Computed values

| Formula | System | Method | Closest bonding distance of adsorbate N to surface Mo [Å] | Largest adsorption-induced change in C-N bond length [Å] | Largest adsorption-induced change in N-H bond length [Å] | Largest adsorption-induced change in C-H bond length [Å] |
|---|---|---|---|---|---|---|
| MeNH2 adsorbed on bare Mo(110) | coverage 0.89 per nm², intact | r²SCAN+rVV10 | 2.29 | 0.015 | 0.006 | -0.005 |